methylated a-SiO$_{2}$ slab modeling SiOCH, bearing 2.8 Si-CH$_{3}$ groups and 1.4 OH groups per nm², HCl adsorbed on a full inhibitor layer of acetic acid (bound by AcOH + OH* → C2H3O2* + H2O; 0.7 per nm²), 1.45 nm² cell, gas at 10 Pa by transition-state theory on r²SCAN+rVV10 (remark: this method missed its lab check on layers' densities and losses; one patch of a glass that a learned potential made; the slab may have a lower form) → log₁₀ of the equilibrium fractional surface coverage of the undissociated molecule at 250 °C, reactions excluded -7.2
bare amorphous HfO2, tricarbonyl(trimethylenemethane)ruthenium adsorbed on a full inhibitor layer of (dimethylamino)trimethylsilane (bound by SiMe3(NMe2) → SiC3H9* + C2H6N*; 0.8 per nm²), 1.19 nm² cell by r²SCAN+rVV10 (remark: not checked against measurements; one patch of a glass that a learned potential made) → E$_{ads}$ of the molecule (negative = bound) -1.03 eV
bare Cu(111), reaction AlEt3 → C6H14Al* + H* (by C-H scission; AlEt3 = triethylaluminium) at a full inhibitor layer of aniline (bound by aniline → C6H6N* + ½ H2; 5.4 per nm²), less one molecule per cell,, 1.48 nm² cell by optB88-vdW//r²SCAN+rVV10 (remark: not checked against measurements) → ΔE$_{TS}$ (vs. separated reactants) 0.45 eV, barrier height measured from the adsorbed state 1.34 eV, TS energy on the inhibited surface relative to that on the uninhibited surface, each at its best site 0.62 eV, energy change of reaction from isolated reactants to adsorbed products 0.27 eV
clean W(110), reaction Hf(OtBu)4 → Hf(OtBu)3* + OtBu* (Hf(OtBu)4 = tetrakis(tert-butoxo)hafnium) at a full inhibitor layer of butanethiol (bound by BuSH → C4H9S* + ½ H2; 6.1 per nm²), 1.48 nm² cell, gas at 10 Pa by transition-state theory on optB88-vdW//r²SCAN+rVV10 (remark: not checked against measurements; a surface atom is drawn up, over an unknown barrier; from a constrained structure, not a true saddle; the final products' energy is unknown; with estimated vibrations) → base-10 logarithm of the per-site net rate in s⁻¹ at 150 °C, assuming no competing reactions -116.2, base-10 logarithm of the per-site net rate in s⁻¹ at 250 °C, assuming no competing reactions -95.4, base-10 logarithm of the per-site net rate in s⁻¹ at 350 °C, assuming no competing reactions -81.2
bare TiN(100), reaction EtI → C2H4I* + H* (by C-H scission, with the H going to the surface's N; EtI = iodoethane), 1.16 nm² cell by optB88-vdW//r²SCAN+rVV10 (remark: not checked against measurements) → energy change of reaction from isolated reactants to adsorbed products 0.23 eV
clean Ru(0001), reaction HfCp2Me2 → C12H15Hf* + H* (by C-H scission; HfCp2Me2 = bis(cyclopentadienyl)dimethylhafnium) at a full inhibitor layer of aniline (bound by aniline → C6H6N* + ½ H2; 1.9 per nm²), 1.57 nm² cell, gas at 10 Pa by transition-state theory on r²SCAN+rVV10 (remark: not checked against measurements; with estimated vibrations) → Arrhenius E$_{a}$ of the reaction from the adsorbed state at 250 °C 0.07 eV, log10 of the prefactor of the reaction from the adsorbed state in s⁻¹ at 250 °C 10.6, log10 k$_{fwd}$ (k$_{fwd}$ in s⁻¹, adsorbed reactant) at 250 °C 9.9, decadic logarithm of the reverse reaction rate constant, k in s⁻¹, at 250 °C 4.7, log10 γ (γ = reaction probability per collision) at 250 °C -0.3